Task: estimate the HSE result for a Ta-on-In substitution in zinc-blende indium phosphide.
Answer: zero-phonon line (ZPL) for hole capture at q = 0 0.91 eV, reorganization energy for hole capture by the q = 0 defect 0.12 eV, peak emission energy Eem for hole capture at charge 0 (if radiative) 0.79 eV and spectral width of the emission at T = 300 K (h⁺ capture, initial q = 0) 0.19 eV

Task: estimate the r2SCAN with HSE06 band edges result for W on the In site in silver indium tungstate (AgInW2O8) (space group P2/c) (remark: further charges may be stable).
Answer: zero-phonon transition energy for electron capture by the q = +3 defect 1.78 eV, reorganization energy for electron capture by the q = +3 defect 0.57 eV, ⟨ħω⟩ (e⁻ capture, initial q = +3) 70 meV, vertical emission energy for radiative electron capture by the +3 state 1.21 eV and emission linewidth at 300 K for electron capture by the +3 charge state 0.50 eV